At the r2SCAN level, Co-site Ir (IrCo) in LaCoAl (space group Pbcm, orthorhombic) (site fraction 1/8) shows a substitution energy of -1.76 eV.